HSE06 hybrid DFT predicts that Sb substituting for Si at the TiSi(111)/Si(001) interface (1.12 x 10^14 cm^-2) (remark: the reference site may not be converged; an idealized interface; the same calculation in r2SCAN failed its lab check) has a segregation energy (from the interior of Si) of -0.90 eV, a segregation energy (from the interior of TiSi) of -1.59 eV and a partition energy (inside TiSi less inside Si) of 0.70 eV.